According to r2SCAN+rVV10, RbNaS (space group P4/nmm, no. 129) has a shear modulus of 13.1 GPa and a Young's modulus of 34 GPa.
According to r2SCAN+rVV10, Sc2InCl5F2 (space group C2/m, no. 12) has a shear modulus of 17 GPa and a Young's modulus of 42 GPa.
According to PBE, LuSF (space group P-3m1) has a shear modulus of 39 GPa and a Young's modulus of 100 GPa.
According to r2SCAN, V4CP3 (space group P63/mmc, no. 194) has a shear modulus of 148 GPa and a Young's modulus of 359 GPa.
According to r2SCAN+rVV10, CsHgI3 (space group P21/c, no. 14) has a shear modulus of 5 GPa and a Young's modulus of 12 GPa.
At the r2SCAN+rVV10 level, β-strontium dibromide shows a shear modulus of 12 GPa and a Young's modulus of 32 GPa.
According to r2SCAN, MgSiO2(OH)2 (space group Pm) has a shear modulus of 120 GPa and a Young's modulus of 286 GPa.
According to r2SCAN, Ni11Ga9 (space group P4/m, no. 83) (NM calculation) has a shear modulus of 44 GPa and a Young's modulus of 122 GPa.
At the PBE level, CoAlF6 (space group Fm-3m, no. 225) shows a shear modulus of 49 GPa and a Young's modulus of 125 GPa.
According to r2SCAN, Eu2PdSi3 (space group P6/mmm, no. 191) has a shear modulus of 53 GPa and a Young's modulus of 128 GPa.
At the r2SCAN level, VMoAl6 (space group P4/mmm, no. 123) (NM calculation) shows a shear modulus of 94 GPa and a Young's modulus of 230 GPa.
According to r2SCAN, CsTiTaO5 (space group C2/m, no. 12) has a shear modulus of 39.6 GPa and a Young's modulus of 102 GPa.
At the r2SCAN level, hcp rhenium (NM calculation) shows a shear modulus of 182 GPa and a Young's modulus of 472 GPa. When Re (P63/mmc) is measured, the shear modulus is 186 GPa. When Re (hcp, P63/mmc) is measured, the Young's modulus is 470 GPa (298 K).
At the r2SCAN level, sodium hydroselenide (NaHSe) (space group P3112, no. 151) shows a shear modulus of 5.8 GPa and a Young's modulus of 15 GPa.
According to r2SCAN, NaBeSb (space group P63/mmc, no. 194) has a shear modulus of 27 GPa and a Young's modulus of 65 GPa.
According to r2SCAN, EuOsB4 (space group Cmmm, no. 65) has a shear modulus of 189 GPa and a Young's modulus of 439 GPa.